DFT results

orthorhombic Al6NbTa [Cmmm] by PET-OMAD-S (machine-learned potential) -> VRH shear modulus G 86.27 GPa, Hill-averaged Young's modulus 209.1 GPa, ω_max(Γ) of the simulation cell 381.0 cm⁻¹, E_mix (ref. TaAl3 and NbAl3, both I4/mmm) -0.814 meV/atom, Poisson's ratio (Voigt–Reuss–Hill average) 0.212, polycrystalline longitudinal elastic wave velocity vl 6.383 km/s